Computed values

Q: What does r2SCAN+rVV10 give for a single Mo adatom at an A step (with a square microfacet) of Ir(111) (remark: this method missed its lab check on metal adatoms)?
A: The step-foot adsorption energy, E<sub>ads</sub> = E(slab+atom) − E(slab) − E(atom) is -6.512 eV.